At the HISS level, the Sc6Au5Ga (010) surface [Cmmm] (7.1 Å thin film) (remark: doubtful) shows an electronic DOS in a window of about ±0.2 eV centered on the Fermi energy of 0.483 states/eV per atom. According to DFT-LDA, a Ti dopant on a Co site in Co2FeAl [Fm-3m] (1/16 substitution) (remark: doubtful) has an electronic DOS in a window of about ±0.4 eV centered on the Fermi energy of 0.717 states/eV per atom, a spin polarization around the Fermi energy of -30.53 %, a net spin magnetisation per cell of 34.48 Bohr magnetons and a largest on-site spin moment of 2.576 Bohr magnetons. According to DFT (PBEsol), a neutral P vacancy (next to 3 As, 3 Nb and 2 Ta) in Ta2Nb2As5P3 [Cm] (36-atom cell, from the pure elements) has a ΔE_f of 3.06 eV. At the SOGGA level, an I dopant on a Te site in Y5Ni2Te [Fmmm] (1/4 substitution) shows an electronic DOS in a window of about ±0.4 eV centered on the Fermi energy of 1.017 states/eV per atom. At the r2SCAN+rVV10 level, a Cr dopant on a Mn site in LiMnO4 [Cmcm] (16.7% Cr doping) shows a net spin magnetisation per cell of 1 Bohr magnetons and a largest on-site spin moment of 0.480 Bohr magnetons. At the MACE-MPA-0 (machine-learned potential) level, the neutral H interstitial in CaYPd5Ge2 [P4/mmm] (relative to the pure elements, supercell of 36 atoms) shows a ΔE_f of -0.01 eV. At the r2SCAN meta-GGA level, MnFe2Co [Pmm2] shows a net spin moment of 2.68 Bohr magnetons per atom. According to r2SCAN+D3(BJ), Nb substituting for Ca in CaGe2O5 [P-1] (25% Nb) (remark: doubtful: the moment doesn't fit the electron count, so bands are partly filled on this k-mesh) has a net spin magnetisation per cell of 2.091 Bohr magnetons and a largest on-site spin moment of 1.175 Bohr magnetons. At the DFT (PBEsol) level, a (101) film of Ag6Al (about 9 Å thick ({771} on the underlying cubic axes), with Zn for the outermost Ag) shows a mean distance to the closest neighbouring atom of 2.722 Å, a thickness between the outermost atoms of 7.786 Å and a distance from a substituted site to the nearest host atom in the film of 2.632 Å. According to HSE06 hybrid DFT, the CoNi5 (101) surface [P4/mmm] (4.8 Å thin film) (remark: doubtful: the cells may be in different spin or electronic states, so their differences needn't come from the stated change) has an electron work function of 4.09 eV. According to HSE06 hybrid DFT, Cs3Rb2CuBi2 [R-3m] has a ρ of 4.855 g cm⁻³, a mean distance to the closest neighbouring atom of 3.390 Å, a lattice constant a of 6.460 Å, a c of 29.84 Å and an average Bi nearest-neighbor distance of 2.600 Å. According to DFT (PBEsol), Fr3Bi [Fm-3m] has an average Fermi velocity of 2.004 10⁵ m/s. At the optB88-vdW level, RhIn5 [Pmma] shows an electronic DOS in a window of about ±0.4 eV centered on the Fermi energy of 0.379 states/eV per atom. According to mTASK, the ZnSi2O5 (001) surface [Cmcm] (9.7 Å thin film) has an ionization potential (IP) of 7.49 eV. According to PBEsol+DMFT, the (111) surface of La6NiSn2 [Fm-3m] (5.9 Å film) has a computed bandgap energy of 0.00 eV. At the HSE06 hybrid DFT level, Cl substituting for S (site 2 of 3) in Y3CuGeS7 [P63] (1 in 28) shows a lattice constant a of 9.803 Å, a c of 5.917 Å, an avg. dopant–NN distance of 2.709 Å and a relative change in volume per atom of 0.878 %. According to PET-OMat-S+D3(BJ) (machine-learned potential), an In dopant on a Zn site (3-fold site) in CdZnSiO4 [Cm] (1/4 substitution) has an energy of substitution of 1.19 eV. At the rev-vdW-DF2 level, a nanosheet of WReO6 [Amm2] (2L) shows an energy of cleavage of 0.38 J m⁻². According to MACE-MPA-0 (machine-learned potential), SrPdO3 [Cmcm] has an atomic volume of 12.7 Å3/atom. At the rev-vdW-DF2 level, a sheet of NbWMoSe6 [Cm] (2 layers) (remark: doubtful: the average over energy may be far from the value at the Fermi level itself, and can even change the other way) shows an electronic DOS in a window of about ±0.2 eV centered on the Fermi energy of 0.479 states/eV per atom. At the DFT (PBEsol) level, the (001) surface of Hf2Zn3 [Cmcm] (6.3 Å film) shows an electronic DOS in a window of about ±0.2 eV centered on the Fermi energy of 1.041 states/eV per atom. According to r2SCAN+SOC, Se substituting for Te in Sn4Sb3Te [Cmmm] (1 in 4) (remark: doubtful: it includes the strain energy of another functional's geometry) has an energy of substitution of -0.20 eV. According to HSE06 hybrid DFT, Ir substituting for Sn in α-SnS [Pnma] (1 in 16) has a computed largest gap near E_F of 0.926 eV, a computed highest occupied to lowest unoccupied eigenvalue gap of 0.926 eV, a net spin magnetisation per cell of 1 Bohr magnetons and a largest on-site spin moment of 0.498 Bohr magnetons. In experiments on undoped SnS (Pnma), the band gap is 1.1 eV. According to r2SCAN+D3(BJ)-ATM+SOC, the Ga2SSeTe (010) surface [Cm] (9.7 Å thin film) has an electron affinity χ of 3.76 eV.